According to DFT (PBEsol), VCrO3 (space group R3c) has an average DOS within approximately ±0.4 eV of the Fermi level of 0.434 states/eV per atom, a spin polarization around the Fermi energy of -93.04 % and a largest local spin magnetic moment μ_spin of 1.940 Bohr magnetons.

At the PW91 level, Zn substituting for Al in Mo4Al2CN (space group P-3m1) (25% Zn) shows an average DOS within approximately ±0.4 eV of the Fermi level of 0.706 states/eV per atom.

At the r2SCAN meta-GGA level, PdPtSe4 (space group P2/m) shows an average DOS within approximately ±0.4 eV of the Fermi level of 0.322 states/eV per atom.

According to r2SCAN+D3(BJ)-ATM, AlIn3Ga2Te4S4 (space group Pm) (remark: doubtful) has an average DOS within approximately ±0.4 eV of the Fermi level of 0.119 states/eV per atom.

According to DFT (PBEsol), a neutral Zn-on-Cu antisite in CuZnS2 (space group P-4m2) (32-atom cell) has an average DOS within approximately ±0.4 eV of the Fermi level of 0.506 states/eV per atom.

According to DFT-LDA, the point defect Mo_Ti in Ti2HfN3 (space group P-3m1) (with 25% molybdenum) has an average DOS within approximately ±0.4 eV of the Fermi level of 0.447 states/eV per atom.

According to revTPSS, Ti2HfCN2 (space group I4mm) (remark: doubtful: the k-mesh, or the interpolation on it, may be too coarse) has an average DOS within approximately ±0.4 eV of the Fermi level of 0.308 states/eV per atom.

At the r2SCAN meta-GGA level, the point defect Ni_Pd in PdNbSi (space group Pnma) (with 25% nickel) shows an average DOS within approximately ±0.4 eV of the Fermi level of 0.539 states/eV per atom.

According to DFT (PBEsol), Sn2Cu3Au3 (space group Amm2) has an average DOS within approximately ±0.4 eV of the Fermi level of 0.275 states/eV per atom.

According to DFT (PBEsol), hexagonal niobium disilicide has an average DOS within approximately ±0.4 eV of the Fermi level of 0.332 states/eV per atom.

At the DFT (PBEsol) level, the point defect Ga_Si in TiGeSi (space group Fdd2) (1-in-12 replacement) shows an average DOS within approximately ±0.4 eV of the Fermi level of 0.383 states/eV per atom.

According to LAK, the point defect Hf_Zr in CuZrSi2 (space group P4/nmm) (with 25% hafnium) has an average DOS within approximately ±0.4 eV of the Fermi level of 0.343 states/eV per atom.

According to r2SCAN meta-GGA, Ni2Pd (space group I4/mmm) has an average DOS within approximately ±0.4 eV of the Fermi level of 1.159 states/eV per atom, a spin polarization around the Fermi energy of -71.87 % and a largest local spin magnetic moment μ_spin of 0.820 Bohr magnetons.

At the DFT-LDA level, a neutral As vacancy (site 2 of 2) in TiP-type ZrAs (space group P63/mmc) (32-atom cell) shows an average DOS within approximately ±0.4 eV of the Fermi level of 0.426 states/eV per atom.

According to MS2, the point defect Cu_Li in GaLiAu (space group F-43m) (with 25% copper) has an average DOS within approximately ±0.4 eV of the Fermi level of 0.402 states/eV per atom.

At the DFT (PBE) level, Cu3O4 (space group Fd-3m) shows an average DOS within approximately ±0.4 eV of the Fermi level of 0.859 states/eV per atom, a spin polarization around the Fermi energy of 21.20 % and a largest local spin magnetic moment μ_spin of 0.516 Bohr magnetons.

At the DFT (PBE) level, the point defect Nb_W^0 (site 1 of 2) in W2NbTaSe8 (space group Pmm2) (24-site supercell) (remark: doubtful) shows an average DOS within approximately ±0.4 eV of the Fermi level of 0.508 states/eV per atom.

At the PBE+D3 level, InAgSTe (space group R3m) shows an average DOS within approximately ±0.4 eV of the Fermi level of 0.352 states/eV per atom.

At the r2SCAN meta-GGA level, the point defect Sc_Ti (site 1 of 3) in Ti3WSi4 (space group Pmm2) (1-in-12 replacement) shows an average DOS within approximately ±0.4 eV of the Fermi level of 0.520 states/eV per atom.

At the PBE+D3 level, BeGeAsP (space group Pm) shows an average DOS within approximately ±0.4 eV of the Fermi level of 0.065 states/eV per atom.

According to AM05, the point defect Ag_Re in ReTiSi (space group P31m) (1-in-9 replacement) has an average DOS within approximately ±0.4 eV of the Fermi level of 0.346 states/eV per atom.

According to DFT (PBE), the point defect Ge_C^0 in Ge3C (space group R3m) (28-site supercell) has an average DOS within approximately ±0.4 eV of the Fermi level of 0.147 states/eV per atom.

According to r2SCAN meta-GGA, the point defect B_Ni in Al4NiCo3 (space group Im-3m) (1-in-4 replacement) has an average DOS within approximately ±0.4 eV of the Fermi level of 0.346 states/eV per atom, a spin polarization around the Fermi energy of 18.44 %, a net spin magnetisation per cell of 7.607 Bohr magnetons and a largest local spin magnetic moment μ_spin of 0.750 Bohr magnetons.

At the DFT (PBEsol) level, Al2NiCo (space group P4/mmm) shows an average DOS within approximately ±0.4 eV of the Fermi level of 0.548 states/eV per atom.

At the PW91 level, the point defect Au_Ag (site 1 of 3) in SnCuAg2 (space group Pmm2) (with 12.5% gold) shows an average DOS within approximately ±0.4 eV of the Fermi level of 0.261 states/eV per atom.

At the DFT (PBE) level, the point defect Sc_Hf (site 2 of 3) in ZrHf6C7 (space group R-3m) (with 16.7% scandium) shows an average DOS within approximately ±0.4 eV of the Fermi level of 0.226 states/eV per atom.

At the r2SCAN meta-GGA level, the point defect B_C in siderite (iron carbonate) (space group R-3c) (with 25% boron) shows an average DOS within approximately ±0.4 eV of the Fermi level of 0.499 states/eV per atom, a spin polarization around the Fermi energy of -100 %, a net spin magnetisation per cell of 17 Bohr magnetons and a largest local spin magnetic moment μ_spin of 3.917 Bohr magnetons.

According to DFT (PBEsol), the (111) surface of pyrite-type PtSb2 (space group Pa-3) (11.2 Å film) (remark: doubtful: the cells may differ in a second way, such as a distortion that only some of them made, so their differences needn't come from the stated change) has an average DOS within approximately ±0.4 eV of the Fermi level of 0.402 states/eV per atom.

According to DFT (PBE), NbTaC2 (space group C2/m) has an average DOS within approximately ±0.4 eV of the Fermi level of 0.339 states/eV per atom.

At the DFT (PBEsol) level, the point defect V_Al^0 (site 2 of 4) in Al7Cu (space group C2/m) (32-site supercell) shows an average DOS within approximately ±0.4 eV of the Fermi level of 0.388 states/eV per atom.

According to DFT (PBEsol), PdPt3Si4 (space group Pm) has an average DOS within approximately ±0.4 eV of the Fermi level of 0.249 states/eV per atom.

According to DFT-LDA, MoSeTe (space group Pmn21) has an average DOS within approximately ±0.4 eV of the Fermi level of 0.339 states/eV per atom.